Simulation summary

r²SCAN+rVV10 on rev-vdW-DF2 geometries predicts that an ordered monolayer of the alkyne C20H38 (R-C≡CH → RCC* + ½ H2, R = octadecyl) on unmodified iridium (111) (surface density 3.93 molecules per nm², 1 in each cell) (remark: not checked against measurements) has a φ (uncoated substrate) of 5.63 eV.